DFT results

compound; system; functional; remark; log10 uptake-rate ratio, Cu(111) over HfO₂, at 150 °C (lower bound); log10 uptake-rate ratio, Cu(111) over HfO₂, at 250 °C (lower bound); log10 uptake-rate ratio, Cu(111) over HfO₂, at 350 °C (lower bound); upper bound on log10 of the uptake-rate ratio, Cu(111) to HfO₂, at 150 °C; upper bound on log10 of the uptake-rate ratio, Cu(111) to HfO₂, at 250 °C; upper bound on log10 of the uptake-rate ratio, Cu(111) to HfO₂, at 350 °C
bare Cu(111) versus amorphous HfO2 with 6.7 OH per nm²; "initial uptake of trichloro(cyclopentadienyl)hafnium after the inhibitor bis(dimethylamino)dimethylsilane (100 Pa; a layer with a one-molecule gap in each cell wherever it stays), precursor at 10 Pa"; transition-state theory on rev-vdW-DF2//r2SCAN+rVV10 (no better than guessing on published processes); "this method missed its lab check on sticking probabilities; first steps on ideal surfaces, not a film's selectivity; one patch of a glass that a learned potential made; the limits are for a further step that takes 1 s or no time; this approach missed its lab check on selectivity; uptake on HfO2 may be too high"; -8.9; -9.3; -9.6; 0.6; 1.2; 1.3